DFT (r2SCAN) gives Zn$_3$S$_2$Cl$_2$ in C2, #5 a calculated band-gap energy of 2.98 eV.